| formula | symmetry | system | functional | remark | result | measured |
|---|---|---|---|---|---|---|
| Hf3B2N | P-3m1 | - | optPBE-vdW | - | volume 13.3 Å3/atom | - |
| BaIn4Sb2 | C2/m | - | N12 | doubtful: it relaxed to a cell whose proportions differ from the given one's by over 8% | formation energy from the elements -0.21 eV per atom | - |
| Sr2SnO4 | P42/ncm | +1% axial strain along [001] at fixed cross-section | HSE06 | - | onset energy of strong light absorption (abs. coeff. 10/μm) 5.587 eV; reflectance at 589 nm 8.693 %; refractive index at 589 nm 1.836; 589 nm extinction coefficient 0.000; refractive index at 193 nm 2.181; 193 nm extinction coefficient 0.241 | - |
| Mg6S3SeTe2 | Cm | - | r²SCAN | - | computed minimum vertical band gap 2.409 eV | - |
| gamma-ZrH | - | -0.8% biaxial strain parallel to (001) | r²SCAN | - | lattice strain perpendicular to the (001) planes 0.720 % | - |
| Pt3Ag2Cu2 | C2/m | - | HSE12s | - | density of states within about 0.2 eV of the Fermi energy 0.407 states/eV per atom | - |
| Sr2Co2In | Immm | ferromagnetically ordered | PBEsol | - | net magnetic moment μ 0.30 μB/atom | - |
| CrPt5P | P4/mmm | spins alternating (110) planes | PBEsol | - | density of states within about 0.4 eV of the Fermi energy 0.752 states/eV per atom; maximum spin magnetic moment on a single atom 2.807 μ_B; total energy with respect to the ferromagnetically initialized calculation 71.10 meV per Cr atom | - |
| NbW2S4Se2 | P-3m1 | - | r²SCAN+rVV10 | - | volume 19.4 Å3/atom | - |
| La2O3 | P-3m1 | on the lattice of Pu2O3 | PET-OMat-S (machine-learned potential) | - | incompressibility 192 GPa | unstrained La2O3 (A-type hexagonal, P-3m1): bulk modulus 113 GPa |
| Bi2SO5 | P1 | at p = 5 GPa | vdW-DF-cx | - | electron effective mass 0.46 m_e | - |
| CaBeSbH | P3m1 | - | PBEsol | - | computed minimum vertical band gap 1.743 eV | - |
| WCu8 | I4/mmm | - | r²SCAN | doubtful: two programs disagree under PBEsol | calculated density 10.56 g/cm3 | - |
| AlPt | P4/mmm | - | PBEsol+SOC | - | density of states within about 0.2 eV of the Fermi energy 0.344 states/eV per atom | - |
| Ga5AsSb4 | I-4 | - | r²SCANh | - | computed minimum vertical band gap 0.861 eV | GaAs0.2Sb0.8 (alloy, F-43m): band gap 0.68 eV (polycrystal, 300 K, optical) |
| La2PdPtGa4Al8 | I4/mmm | - | PBEsol | - | density of states within about 0.4 eV of the Fermi energy 0.224 states/eV per atom; G_VRH 53.06 GPa; Hill Young's modulus EH 134.9 GPa; elastic stiffness coefficient c11 150.4 GPa; elastic stiffness coefficient c12 71.35 GPa; elastic stiffness coefficient c13 69.11 GPa | - |